CdHg4SSe4 in Imm2 by SevenNet-l3i5 (machine-learned potential) => E_form -0.28 eV per atom
Sr3PtGa3Ge2 in P-62m by MACE-MPA-0 (machine-learned potential) => bulk modulus K 48 GPa
CaPdSeO6 in P312, (11-20) face, 7.5-Å-thick slab by PBEsol => surface formation energy 1.39 J m⁻²
Sc3Te4 in C2/m, (110) face, 11.6-Å-thick slab by HSE06 => calculated band gap E_g 0.00 eV